Simulation summary

When an O vacancy in wurtzite beryllia (charge 0, atom: Be with 3 O at 1.65 to 1.66 Å, 1.6 Å from the defect) is calculated with r²SCAN ΔSCF (remark: such values missed their lab check, which had only other elements; functionals differ on Be's initial-state shifts), the initial-state term of ΔE_B(Be 1s) (defective minus perfect crystal) is 0.22 eV and the screening contribution to the Be 1s binding-energy shift with respect to the pristine crystal is -0.78 eV.